HSE06 predicts that Re at a substitutional site in C (carbon) [Fd-3m] (net spin moment: 2 μB for charge +1, 1 μB for charge 0) (remark: such values missed their lab check) has a relaxation energy in charge state +1, from the equilibrium geometry of charge state 0 of 0.04 eV, a Huang–Rhys factor on the q = +1 potential energy surface, starting from the q = 0 structure of 0.40, an effective vibrational quantum ħΩ at charge +1 along the generalized coordinate Q between charge states +1 and 0 of 90 meV, a relaxation energy in charge state 0, from the equilibrium geometry of charge state +1 of 0.04 eV, a Huang–Rhys factor on the q = 0 potential energy surface, starting from the q = +1 structure of 0.40 and an effective vibrational quantum ħΩ at charge 0 along the generalized coordinate Q between charge states +1 and 0 of 91 meV. r2SCAN predicts that Mg on Sc's site in cubic Sc2O3 [Ia-3] (on the Sc site with 6 O neighbours at a mean 2.12 Å, net spin 1 μB at charge 0 and 0 μB at charge -1, in a metastable form at charge -1) (remark: the same atoms are lower as another defect; from an extrapolated curve; such values missed their lab check) has a relaxation energy in charge state 0, from the equilibrium geometry of charge state -1 of 0.69 eV and a Huang–Rhys factor on the q = 0 potential energy surface, starting from the q = -1 structure of 17. DD-r2SCAN predicts that As substituting for Ga in 3C-gallium(III) phosphide (net spin moment: 0 μB for charge +2, 1 μB for charge +1) (remark: the same atoms are lower as another defect; such values missed their lab check) has a relaxation energy in charge state +2, from the equilibrium geometry of charge state +1 of 0.24 eV, a Huang–Rhys factor on the q = +2 potential energy surface, starting from the q = +1 structure of 7.6, an effective vibrational quantum ħΩ at charge +2 along the generalized coordinate Q between charge states +2 and +1 of 30 meV, a relaxation energy in charge state +1, from the equilibrium geometry of charge state +2 of 0.25 eV, a Huang–Rhys factor on the q = +1 potential energy surface, starting from the q = +2 structure of 8.1 and an effective vibrational quantum ħΩ at charge +1 along the generalized coordinate Q between charge states +2 and +1 of 30 meV. HSE06 gives F on O's site in alpha-Al2O3 [R-3c] (net spin 1 μB at charge 0 and 0 μB at charge -1) (remark: one charge is never the lowest (negative U); it has rearranged away from the named sites; such values missed their lab check) a relaxation energy in charge state 0, from the equilibrium geometry of charge state -1 of 2.67 eV.